{"compound": "Sr8AuP5", "space_group": "I-4", "system": "neutral vacant Sr site (site 1 of 2), 28-atom supercell, referenced to the pure elements", "method": "HSE06 hybrid DFT", "remark": "doubtful: it includes the strain energy of another functional's geometry", "defect formation enthalpy ΔHf [eV]": 4.27}
{"compound": "Nb4SnC2S", "space_group": "P-6m2", "method": "PET-OMat-S (machine-learned potential)", "elastic tensor component C44 [GPa]": 112.8, "Poisson's ratio from the Hill-averaged bulk and shear moduli": 0.241, "vL (polycrystal) [km/s]": 6.334, "polycrystalline transverse sound velocity [km/s]": 3.701, "θD from the mean sound velocity [K]": 494.9}
{"compound": "Hf5Co4Pd", "space_group": "P4/mmm", "method": "vdW-DF2", "remark": "doubtful: it includes the strain energy of another functional's geometry", "formation enthalpy [eV atom⁻¹]": -0.42}
{"compound": "GeSi7C7Sn", "space_group": "Cm", "system": "neutral Ge-on-Si antisite (site 5 of 7), 48-atom supercell, referenced to the pure elements", "method": "HSE06 hybrid DFT", "remark": "doubtful: it includes the strain energy of another functional's geometry", "defect formation enthalpy ΔHf [eV]": 1.08}
{"compound": "CoCu4", "system": "thin (0001)-oriented layer, approximately 10 Å thick, {111} in cubic notation, with silver replacing the outermost copper", "method": "LDA (VWN)", "density of states N(E) averaged over approximately EF ± 0.2 eV [states/eV per atom]": 0.604, "degree of spin polarisation around EF [%]": -45.21, "highest spin moment of any atom [Bohr magnetons]": 1.524}
{"compound": "K4ThO4 (010) surface", "space_group": "C2/m", "system": "5.6 Å slab", "method": "HSEsol+SOC", "ionization potential (IP) [eV]": 2.85}
{"compound": "Cd2Ge2P3As", "space_group": "C2", "method": "PET-OMat-S+D3(BJ) (machine-learned potential)", "incompressibility [GPa]": 67}
{"compound": "LaAg4Sn", "space_group": "F-43m", "method": "HSE06 hybrid DFT", "remark": "doubtful: it includes the strain energy of another functional's geometry", "formation enthalpy [eV atom⁻¹]": -0.25}